First-principles data

r2SCAN predicts that Cl at a vacancy trap on the Si sublattice of hexagonal Si3Ti5 (#193) (remark: not checked against measurements) has a log₁₀ cv for 50% Cl trapping at 100 °C (cv in vacancies per host atom) of -14.4, a log₁₀ cv for 50% Cl trapping at 400 °C (cv in vacancies per host atom) of -8.6 and a log₁₀ cv for 50% Cl trapping at 800 °C (cv in vacancies per host atom) of -6.0.
RPBE on rescaled r2SCAN geometries gives Cl trapped at a vacancy of Ta in TaB2 (P6/mmm) (remark: not checked against measurements; the real crystal is probably full of vacancies, unlike this ideal one; the small cell strains the interstitial, raising its energy) a log₁₀ cv for 50% Cl trapping at 100 °C (cv in vacancies per host atom) of -59.9, a log₁₀ cv for 50% Cl trapping at 400 °C (cv in vacancies per host atom) of -33.8 and a log₁₀ cv for 50% Cl trapping at 800 °C (cv in vacancies per host atom) of -21.7.